{"compound": "ordered Ge0.25Si0.75", "space_group": "P-4m2", "system": "Sn_Ge defect, in the growth that favours it most", "method": "r2SCAN with HSE06 band edges", "formation energy with the Fermi level at midgap [eV]": 0.57}
{"compound": "Dy(SeO3)Cl", "space_group": "Pnma", "system": "v_O[0] defect, site 4c at 0.25 0.25 0.82, O-rich", "method": "r²SCAN", "defect formation enthalpy ΔHf [eV]": 3.23}